tetragonal Cu2 Mg1 Sn1 Te4 (I-4) was studied in HSE06, where its calculated least direct gap equals 0.80 eV, its calculated band gap with spin-orbit coupling equals 0.50 eV and its calculated least direct gap with spin-orbit coupling equals 0.56 eV.